Computed values

## amorphous Al50Si35Zr15 oxynitride with 9% N
r²SCAN with HSE06's shift results
remark: a learned potential made the glass
calculated Tauc optical gap: 5.33 eV
optical constant n at 633 nm: 1.740

## amorphous Ta39Ba38Zr15Si8 oxide
DFT (r2SCAN) results
remark: a learned potential made the glass
static relative permittivity ε_r: 13.9

## amorphous Ta50Al33Ba17 oxide
r²SCAN+rVV10 results
remark: a learned potential made the glass
density (d): 6.211 g/cc
E-modulus: 84.0 GPa
average number of nearest neighbors per cation: 5.72
average bond length: 2.142 Å
E_form: -3.17 eV atom⁻¹

## amorphous Hf72Zr21Si7 oxide
r²SCAN with HSE06's shift results
remark: a learned potential made the glass
calculated Tauc optical gap: 5.33 eV
optical constant n at 633 nm: 2.077

## amorphous Si25Se75
r²SCAN+rVV10 results
remark: a learned potential made the glass
density (d): 3.528 g/cc
E-modulus: 11.1 GPa
mean coordination number (MCN): 2.50
average bond length: 2.305 Å
E_form: -0.289 eV atom⁻¹

## non-crystalline Sn12Ge16Se72 (at.%)
r²SCAN+rVV10 results
remark: a learned potential made the glass
density (d): 4.407 g/cc
E-modulus: 16.2 GPa
mean coordination number (MCN): 2.57
average bond length: 2.447 Å
E_form: -0.197 eV atom⁻¹

## amorphous Ge21As9Se61Te9
r²SCAN+rVV10 results
remark: a learned potential made the glass
density (d): 4.324 g/cc
E-modulus: 14.7 GPa
mean coordination number (MCN): 2.51
average bond length: 2.420 Å
E_form: -0.122 eV atom⁻¹

## non-crystalline (ZnO)0.479(In2O3)0.227(SnO2)0.294
DFT (r2SCAN) results
remark: a learned potential made the glass
static relative permittivity ε_r: 15.0

## amorphous Ge30Ga16In15Se39
r²SCAN with HSE06's shift results
remark: a learned potential made the glass
optical constant n at 1550 nm: 3.983

## amorphous Hf58Ba29Ta13 oxide
r²SCAN+rVV10 results
remark: a learned potential made the glass
density (d): 7.720 g/cc
E-modulus: 92.4 GPa
average number of nearest neighbors per cation: 6.56
average bond length: 2.337 Å
E_form: -3.54 eV atom⁻¹

## non-crystalline Ge44Te17Se39 (at.%)
DFT (r2SCAN) results
remark: a learned potential made the glass
static relative permittivity ε_r: 19.4

## non-crystalline (ZrO2)0.543(HfO2)0.309(Lu2O3)0.064(TiO2)0.085
r²SCAN with HSE06's shift results
remark: a learned potential made the glass
calculated Tauc optical gap: 4.48 eV
optical constant n at 633 nm: 2.176

## non-crystalline Si72N28 (at.%, 2.428 g/cm3)
r²SCAN+rVV10 results
remark: a learned potential made the glass
E-modulus: 138 GPa
mean coordination number (MCN): 3.69
average bond length: 2.102 Å
E_form: -0.311 eV atom⁻¹
pressure: -3.0 GPa

## amorphous Fe77B14Si9
DFT (r2SCAN) results
remark: a learned potential made the glass
density (d): 7.120 g/cc
mean coordination number (MCN): 12.2
average bond length: 2.501 Å
E_form: -0.0129 eV atom⁻¹

## amorphous Si oxynitride with 38% N
r²SCAN with HSE06's shift results
remark: a learned potential made the glass
calculated Tauc optical gap: 5.50 eV
optical constant n at 633 nm: 1.731

## non-crystalline Si50Sb11Te20Se19 (at.%)
r²SCAN with HSE06's shift results
remark: a learned potential made the glass
optical constant n at 1550 nm: 3.198